Compound; Case; Functional; Remark; Result
amorphous HfO2 with 6.7 F atoms/nm²; "surface Hf atom (bonded to 7 O, and to F of the adsorbate; 4.5 Å below the adsorbate-free surface's top heavy atom) beside reacted F2 (split into 2 × F (on Hf)), coverage 0.84 × 10¹⁴ cm⁻²"; PBEsol ΔSCF on r²SCAN+rVV10 geometries; "its lab check passed, but had no case like this; one small patch, and a learned potential made the glass; the surface is metastable, as it has a lower form; other products may be lower; less sure for a transition metal in a compound"; Hf 4f7/2 binding energy shift relative to the substrate peak 0.13 eV
hydroxylated m-ZrO2(-111) with 2.3 terminal OH, 2.3 bridging OH and 2.3 H2O per nm²; "Hf atom (in C9H24HfN3; bonded to 3 N, and to 3 O of the surface) of the adsorbed product of the step O-H* + Hf(NEtMe)4 → O-Hf(NEtMe)3* + HNEtMe, coverage 0.75 × 10¹⁴ cm⁻²"; HSE06 ΔSCF on r²SCAN+rVV10 geometries; "not checked against measurements; the product may have lower forms; less sure for a transition metal in a compound"; ΔE_B(Hf 4f7/2) relative to Hf with 4 N nearest neighbors in gas-phase Hf(NEtMe)4 0.38 eV
a-Ta2O5 (4.7 OH/nm²); Hf atom (bonded to 4 Cl, and to 2 O of the surface) of intact adsorbed HfCl4, coverage 0.79 × 10¹⁴ cm⁻²; r²SCAN ΔSCF on r²SCAN+rVV10 geometries; "not checked against measurements; one small patch, and a learned potential made the glass; the surface is metastable, as it has a lower form; less sure for a transition metal in a compound"; "XPS chemical shift of Hf 4f7/2 vs. Hf bonded to 4 Cl in HfCl4(g) -2.47 eV; initial-state term of ΔE_B(Hf 4f7/2) relative to Hf attached to 4 Cl in HfCl4 gas -1.26 eV; screening term in ΔE_B(Hf 4f7/2) relative to Hf bound to 4 Cl in HfCl4(g) -1.21 eV"
Ge(100)-(2×1), with one H on each dimer atom; Hf atom (bonded to 4 Cl and H) of intact adsorbed HfCl4, coverage 0.78 per nm²; PBEsol ΔSCF on r²SCAN+rVV10 geometries; "not checked against measurements; less sure, as electrons probably drifted into a level that the hole pulls down; less sure for a transition metal in a compound"; XPS chemical shift of Hf 4f7/2 vs. Hf bonded to 4 Cl in HfCl4(g) -2.04 eV
hydroxylated α-Al2O3(0001), with 15.3 bridging OH per nm²; "Hf atom (in a molecule with no bond to the surface; bonded to 4 N) of intact adsorbed Hf(NEt2)4, coverage 0.73 per nm²"; r²SCAN ΔSCF on r²SCAN+rVV10 geometries; "not checked against measurements; less sure for a transition metal in a compound"; "core-level Hf 4f7/2 binding-energy shift (relative to Hf bonded to 4 N in gaseous Hf(NEt2)4) -0.47 eV; initial-state part of the Hf 4f7/2 shift (relative to Hf bonded to 4 N in gaseous Hf(NEt2)4) 0.15 eV; final-state (screening) part of the Hf 4f7/2 shift (relative to Hf bonded to 4 N in gaseous Hf(NEt2)4) -0.62 eV"
bare AlN(10-10); Hf atom (bonded to 4 N, and to 2 N of the surface) of intact adsorbed Hf(NMe2)4, coverage 0.59 per nm²; PBEsol ΔSCF on r²SCAN+rVV10 geometries; "not checked against measurements; partly dissociated, with a bond stretched by over 18%; less sure for a transition metal in a compound"; Hf 4f7/2 binding energy shift relative to Hf bonded to 4 N in gas-phase Hf(NMe2)4 1.25 eV
amorphous SiO2 bearing 4.1 silicon-bound CH3 groups per square nanometer; "Hf atom (in C12H28HfO4; bonded to 4 O, and to O of the surface) of reacted Hf(OiPr)4 (split into C9H21HfO3 (on O) and C3H7O (on Si)), coverage 0.34 × 10¹⁴ cm⁻²"; PBEsol ΔSCF on r²SCAN+rVV10 geometries; "not checked against measurements; one small patch, and a learned potential made the glass; other products may be lower; less sure for a transition metal in a compound"; core-level Hf 4f7/2 binding-energy shift (relative to Hf bonded to 4 O in gaseous Hf(OiPr)4) 0.00 eV
zb-ZnS(110) with one H2S per outermost Zn, 1/3 dissociated into SH + H; "Hf atom (in Cl4Hf; bonded to 4 Cl, and to 2 S of the surface) of reacted HfCl4 (turned into Cl4H2HfS (with H2S from the slab, on S and Zn)), coverage 0.82 × 10¹⁴ cm⁻²"; PBEsol ΔSCF on r²SCAN+rVV10 geometries; "not checked against measurements; the surface is metastable, as it has a lower form; other products may be lower; less sure, as electrons probably drifted into a level that the hole pulls down; less sure for a transition metal in a compound"; XPS chemical shift of Hf 4f7/2 vs. Hf bonded to 4 Cl in HfCl4(g) -2.21 eV
a-InGaZnO4 (6.9 OH/nm²); "Hf atom (in C6H17HfN2O; bonded to O and 2 N, and to 3 O of the surface) of the adsorbed product of the step O-Hf(NEtMe)3* + H2O → O-Hf(NEtMe)2(OH)* + HNEtMe (earlier: Hf(NEtMe)4 binds at O-H and loses NEtMe as HNEtMe), coverage 0.86 × 10¹⁴ cm⁻²"; PBEsol ΔSCF on r²SCAN+rVV10 geometries; "not checked against measurements; one small patch, and a learned potential made the glass; the surface is metastable, as it has a lower form; the product may have lower forms; less sure for a transition metal in a compound"; ΔE_B(Hf 4f7/2) relative to Hf with 4 N nearest neighbors in gas-phase Hf(NEtMe)4 0.24 eV